Compound; Space group; System; Functional; Remark; CBM effective mass [mₑ]
Mo3WTe8; Imm2; -; r2SCAN+rVV10; doubtful; 0.50
C8O4Se2; Pca21, orthorhombic; on the lattice of C8O4S2; HSE06+D3(BJ); -; 2.38
Ge3MgS2Se2; R-3m, rhombohedral; -; PBEsol; doubtful; 0.19
Sn6H14O5; C2; at 3 GPa; r2SCAN+D3(BJ); -; 0.56
C2HCl5; Pnma, orthorhombic; at 2 GPa; rVV10; -; 1.88
C38H22; P21/c, monoclinic; at 0.5 GPa; rVV10; doubtful: two programs disagree under rVV10; 2.88
r-BN; -; -; rVV10; -; 0.52
CsKO4Os; I-4, tetragonal; -; HSE06; -; 3.42
C12O12Ru4S4; I-43m, cubic; at 1.5 GPa; rVV10; -; 3.00
MgCdZn2O4; P3m1; -; PBEsol; -; 0.16
C12H12N2S2; P-1, triclinic; at 3 GPa; HSE06+D3; -; 0.97
anorpiment (As2S3); P-1, triclinic; -; mTASK; -; 0.99
Al4SeS3; P1; on the lattice of Ga4SeS3; MGGAC; doubtful; 0.46
GeSi5; P2/c; +3% biaxial strain in the (001) plane, other dimensions held; r²SCAN; -; 0.29
Mg5Hg2Se7; R3m; -; PBEsol; -; 0.09
K2Se5; C2/m; at 2 GPa; MGGAC; -; 0.46
GaBr2; C2/m; -; LDA; -; 0.31
Ba6O8Sn; Fm-3m, cubic; -; N12; -; 0.44
K2O4Te; I4/mmm, tetragonal; on the lattice of Rb2TeO4; LMBJ; -; 1.04
BiNaS2; Cmmm, orthorhombic; -; LAK; -; 0.17
Br6SnTi; C2/m, monoclinic; -; SCAN; doubtful; 0.84
Cs3F6Lu; Fm-3m, cubic; -; PBEsol; -; 0.46
Cu4SSc4Se7; Imm2, orthorhombic; -; WC; -; 1.24
InGa5Al2As8; C2; at 4.5 GPa; r²SCAN; -; 0.12